Calculated properties

r2SCAN+rVV10 run on BCl3 on fluorinated m-HfO2(001) (7.6 bridging F/nm²), adsorbed without dissociation, 0.95/nm² (remark: partly dissociated, with a bond stretched by over 18%; one of several forms of this termination; the surface is metastable, as it has a lower form) finished: net Bader charge of the adsorbate = 0.11 e, vacuum level shift upon adsorption = 0.86 eV
transition-state theory on r2SCAN+rVV10 run on a-SiO2 with an OH site density of 4.1 sites/nm², Mo(CO)6 adsorbed on a full inhibitor layer of pivalic acid (bound by tBuCOOH + OH* → C5H9O2* + H2O; 2.8 per nm²), 1.45 nm² supercell (remark: not checked against measurements; one patch of a glass that a learned potential made; the slab has a lower form; with estimated vibrations) finished: Arrhenius activation energy E_a,des for desorption of the intact molecule, T = 250 °C = 0.44 eV, log10 of the frequency factor for molecular desorption in s⁻¹ at 250 °C = 16.4, log10 of the molecular desorption rate constant in s⁻¹ at 150 °C = 11.2, log10 of the molecular desorption rate constant in s⁻¹ at 250 °C = 12.2, log10 of the molecular desorption rate constant in s⁻¹ at 350 °C = 12.9